Calculated properties

* carborundum (SiC) (F-43m), interstitial fluorine at the 30° Shockley partial with an carbon core, Burgers vector 1/6⟨112⟩, line along ⟨110⟩, glide plane (111), core structure: glide set, with its core atoms paired along the line, one defect per 12.3 Å of line: r²SCAN (remark: this method missed its lab check in Si) defect–dislocation interaction energy, attraction counted as positive, Fermi energy 0.49 eV above the valence band edge 3.68 eV, defect–dislocation interaction energy, attraction counted as positive, Fermi energy 1.72 eV above the valence band edge 4.05 eV
* GaSb (F-43m), interstitial Cu at the Sb core of the 90° Shockley partial, Burgers vector 1/6⟨112⟩, line along ⟨110⟩, glide plane (111), core structure: glide set, with the double-period reconstruction, one defect per 17.3 Å of line: r²SCAN (remark: this method missed its lab check in Si; the core shifts or is rebuilt, so it depends on the defects' spacing; includes the potential of a charged line, which depends on the cell) defect–dislocation interaction energy, attraction counted as positive, Fermi energy 0.07 eV above the valence band edge 0.73 eV, defect–dislocation interaction energy, attraction counted as positive, Fermi energy 0.35 eV above the valence band edge 1.74 eV
* InP (F-43m), S on P's site at the P core of the 90° Shockley partial, Burgers vector 1/6⟨112⟩, line along ⟨110⟩, glide plane (111), core structure: glide set, with the double-period reconstruction, one defect per 16.7 Å of line: r²SCAN (remark: this method missed its lab check in Si; only the best place tried, as it's hardly bound or is repelled; includes the potential of a charged line, which depends on the cell) dislocation binding energy of the defect with charge +1, positive if attractive 0.00 eV
* aluminium nitride (AlN) (P6_3mc), interstitial O at the threading screw (c-type) dislocation, pure screw, b = [0001] along its own line, minimum-energy core found, single defect in a cell 10.0 Å long along the line: r²SCAN (remark: this method missed its lab check in Si) defect–dislocation interaction energy, attraction counted as positive, Fermi energy 1.18 eV above the valence band edge 6.62 eV, defect–dislocation interaction energy, attraction counted as positive, Fermi energy 3.33 eV above the valence band edge 5.86 eV